First-principles data

[rev-vdW-DF2] PtTe2 [P-3m1], Ge substituting for Pt, 1 in 9: density of states N(E) averaged over approximately E_F ± 0.4 eV = 0.364 states/eV per atom
[DFT (r2SCAN)] TaMoS₂Se₂, 2D sheet: density of states N(E) averaged over approximately E_F ± 0.4 eV = 0.469 states/eV per atom